Simulation summary

## Zr3TaSe8 (R-3m)
HSE results
density of states N(E) averaged over approximately E$_F$ ± 0.4 eV: 0.281 states/eV per atom